First-principles data

interstitial F at the Σ3 (111)[1-10] STGB in CsCl-structured NiAl, 1.76 solute atoms per nm² | r2SCAN meta-GGA | smallest distance between an fluorine atom and any aluminum atom: 1.93 Å | net atomic charge of the F solute from Bader analysis: -1.06 e | GB expansion along the plane normal, referenced to the clean GB: 0.08 Å
low-density amorphous InGaZnO4 (5.24 g/cm³), Zn atom (bonded to 3 O and 1 H; to 4 O without the defect; 2.00 Å from the defect) at an O vacancy holding one H (charge -1; as H on metal; the missing O was bonded to 2 Ga and 1 Zn; nearest metals Ga at 1.8 Å, Zn at 2.0 Å, Ga at 2.8 Å, Zn at 3.1 Å and Zn at 3.6 Å) | HSE06 on r²SCAN geometries (remark: such values missed their lab check; a learned potential made the glass; it may ionize in a larger cell; metals trap two of the electrons, and in HSE06 such forms are almost never as stable as charge +1) | nuclear quadrupole coupling constant C_Q of ⁶⁷Zn: 42.4 MHz